Computed values

bare α-Al<sub>2</sub>O<sub>3</sub> (0001) substrate, C atom (in C9H24HfN3; bonded to 3 H and N; one of 3 alike) of the adsorbed product of the step Hf(NEtMe)4 → Hf(NEtMe)3* + NEtMe*, surface concentration Γ = 0.73 nm⁻² by PBEsol ΔSCF on r²SCAN+rVV10 geometries (remark: not checked against measurements; the product may have lower forms) -> C 1s binding-energy shift relative to gas-phase Hf(NEtMe)4 (C bonded to 3 H and N), averaged over 4 atoms of this kind -0.38 eV
beta-Si<sub>3</sub>N<sub>4</sub> [P6<sub>3</sub>/m], point defect Rh<sub>Si</sub>, charge -1, spin 1, about C1 symmetry, nucleus: Si with 4 N at 1.66 to 1.76 Å, 2.91 Å from the atom with the most spin by DD-PBE0 on HSE06 geometries (remark: the isotropic part lacks core polarization) -> ²⁹Si isotropic hf coupling (A<sub>xx</sub> + A<sub>yy</sub> + A<sub>zz</sub>)/3 -3.80 MHz, anisotropic ²⁹Si hyperfine constant b (A∥ = a + 2b) 0.51 MHz
CH<sub>2</sub>-bridged OSG (SiCOH) with CH<sub>2</sub> at 25% of the bridging sites (modeled as Si<sub>32</sub>C<sub>16</sub>O<sub>48</sub>H<sub>32</sub>), reaction Si-O + H2S → Si-SH + H-O of one molecule with one Si-O bond, for one representative 1.62 Å Si–O bond, attacked Si coordinated by 4 O, leaving O by 2 Si, Si–O–Si angle 136° by rev-vdW-DF2 on r²SCAN+rVV10 geometries (remark: not checked against measurements; the glass is a bond-switching model) -> relative energy ΔE of the reactant complex (free gas + empty glass = 0) 0.43 eV
splitting of RuCl2(CO)3* into RuCl2(CO)2* + CO* on the mixed aluminum/ruthenium-terminated RuAl(110) surface by harmonic transition-state theory on RPBE//rev-vdW-DF2 (remark: the barrier may be too low, as DFT didn't follow the whole path; it probably has a faster way to split) -> log10 k<sub>f</sub>(200 °C) in s⁻¹ 10.4, log10 k<sub>f</sub>(300 °C) in s⁻¹ 10.8, log10 k<sub>f</sub>(400 °C) in s⁻¹ 11.2, log10 of the site-normalized backward rate constant in s⁻¹ at unit coverages, 300 °C 4.2, log10 of the fraction of gas-phase collisions with the surface that lead to reaction at 300 °C 0.0